Calculated properties

Compound  System  Theory  Remark  Thermochemical threshold energy at 0 K [eV]
reaction RuO(OH)2(g) + e⁻ → RuO(OH)⁺(g) + OH(g) + 2e⁻  -  PBE0-D3(BJ)//ωB97X-D3(BJ)  not checked against measurements; a ground state's spin is unsure  11.91
gas-phase reaction e + MgH → H⁺ + Mg + 2e  -  PBE0-D3(BJ)//ωB97X-D3(BJ)  not checked against measurements  14.95
electron-impact polar dissociation of Bi(SiH3) gas to SiH3⁻ + Bi⁺  -  B2GP-PLYP-D3(BJ)//ωB97X-D3(BJ)  not checked against measurements; an atom's spin-orbit lowering may be too small  8.00
the gas-phase dissociative electron attachment e⁻ + Mo(CO)(CNMe) → Mo(CO) + CNMe⁻ (as loosely held pieces)  CNMe: methyl isocyanide  B2GP-PLYP-D3(BJ)//ωB97X-D3(BJ)  not checked against measurements; a ground state's spin is unsure  2.30
gas-phase dissociative ionization e⁻ + SiCl2(OEt) → SiCl2 + OEt⁺ (rearranged) + 2 e⁻  -  CCSD(T)//ωB97X-D3(BJ)  not checked against measurements  9.38
SiF2(NH3)⁺ formation from gas-phase SiF3(NH3) (e⁻ + SiF3(NH3) → SiF2(NH3)⁺ + F + 2e⁻)  -  CCSD(T)//ωB97X-D3(BJ)  not checked against measurements  12.29
electron-impact dissociative attachment of SiF(SH) gas forming Si(SH) and F⁻  -  CCSD(T)//ωB97X-D3(BJ)  not checked against measurements  2.78
the gas-phase dissociative ionization e⁻ + GaCl(NEtMe) → GaCl + NEtMe⁺ (rearranged) + 2 e⁻  -  PBE0-D3(BJ)//ωB97X-D3(BJ)  not checked against measurements  6.09
electron-impact dissociative attachment of CH2Br2 gas forming CH2Br and Br⁻  -  ωB97M-V//ωB97X-D3(BJ)  not checked against measurements  -0.54
the gas-phase dissociative ionization e⁻ + HiPr-fmd → (CH3)2CHNCHNH⁺ (rearranged) + iPr + 2 e⁻  parent molecule: N,N'-diisopropylformamidine  B2GP-PLYP-D3(BJ)//ωB97X-D3(BJ)  this method's mean absolute error is over its lab check's limit  9.15
dissociative attachment of a free electron to BF2(NH2) (gas phase, products BF(NH2)⁻ and F)  -  B2GP-PLYP-D3(BJ)//ωB97X-D3(BJ)  not checked against measurements  6.92
gas-phase dissociative electron attachment e⁻ + SnH2(PMe3) → SnH2⁻ + PMe3  -  B2GP-PLYP-D3(BJ)//ωB97X-D3(BJ)  not checked against measurements  0.16
gas-phase dissociative ionization e⁻ + Ni(OH)(Me-amd) → Ni(OH)⁺ + Me-amd + 2 e⁻  Me-amd: N,N'-dimethylacetamidinato  PBE0-D3(BJ)//ωB97X-D3(BJ)  not checked against measurements  11.95
gas-phase dissociative electron attachment e⁻ + GeEtCl3 → GeEtCl2⁻ + Cl  -  ωB97M-V//ωB97X-D3(BJ)  not checked against measurements  1.13
dissociative electron attachment to gas-phase GeCl yielding Cl⁻ and Ge  -  PBE0-D3(BJ)//ωB97X-D3(BJ)  not checked against measurements; an atom's spin-orbit lowering may be too small  0.57
gas-phase dissociative ionization e⁻ + PMe2(OtBu) → PMe(OtBu) + CH3⁺ + 2 e⁻  -  ωB97M-V//ωB97X-D3(BJ)  not checked against measurements  12.81